First-principles data

## rhombohedral TiSn2S6 in R-3, #148
MVS results
calculated smallest direct gap: 0.946 eV

## tetragonal Co3Pt4Ni(100) in I4/mmm, #139, 3.8 Å film
HISS results
magnetic moment: 1.24 μB per atom

## orthorhombic Fe2CoNi(110) in Pmmm, #47, 4.0 Å film
vdW-DF2 results
density of states within about 0.2 eV of the Fermi level: 1.009 states/eV per atom
spin polarisation near the Fermi level: -63.53 %
largest spin moment on one atom: 2.836 μB

## tetragonal Sr8Sb5Te in I-4, #82, barium atom occupying a strontium lattice site (site 1 of 2), 1 in 16
LDA results
density of states within about 0.4 eV of the Fermi level: 0.583 states/eV per atom

## orthorhombic AgCuNiSn in Ama2, #40, palladium atom occupying a copper lattice site, 1 in 8
PBEsol results
density of states within about 0.4 eV of the Fermi level: 0.434 states/eV per atom

## τ-Co23B6, arsenic atom occupying a cobalt lattice site (next to 3 B), 1 in 23
PBEsol results
density of states within about 0.4 eV of the Fermi level: 1.087 states/eV per atom
spin polarisation near the Fermi level: -49.06 %
net spin moment of the cell: 25.13 μB
largest spin moment on one atom: 2.005 μB

## monoclinic Sr2Ni2As2N in C2/m, #12
PET-OMat-S (machine-learned potential) results
remark: without LO-TO splitting
highest zone-center phonon: 741 cm⁻¹

## TiNiAl2 in P4/mmm, (110) surface, 10.0 Å film
PBEsol results
surface energy: 1.94 J/m²